Simulation summary

| formula | symmetry | theory | average volume per atom [A^3/atom] |
|---|---|---|---|
| Sc5Ga2N7 | R-3m, no. 166 | DFT-PBE | 11 |